Simulation summary

With PBE+D3(BJ), we obtain for NbSn2S3Se3 (P3m1) ((0001) plane strained biaxially by -1.5%) a relative change in the (0001) interplanar spacing of 1.057 %.
Calculations on Pt3PdSi4 (Pm) ([001]–[100] shear strain: +1.2%) with DFT (r2SCAN) yield a mean density of states in a window of roughly ±0.2 eV centred on EF of 0.218 states/eV per atom.
Calculations on Rb2Fe3HfF12 (C2/m) with PBE+U yield a cell length a of 12.98 Å, a lattice parameter b of 7.519 Å, a unit-cell parameter c of 7.887 Å and a lattice angle β of the conventional cell of 123.3 deg.
Calculations on ordered HgSe0.25Te0.75 (I-42m) with DFT (r2SCAN) yield a cell length a of 6.484 Å, a unit-cell parameter c of 12.95 Å, a mass density of 7.710 g/cm^3 and a mean distance to the closest neighbouring atom of 2.758 Å.